Crystal & Space group & Method & Nearest neighbours (Ge–S) [Å] & Nearest neighbours (Cu–S) [Å] \\
\hline
monoclinic Cu2GeS3 & Cc & r²SCAN & 2.21 & 2.27 \\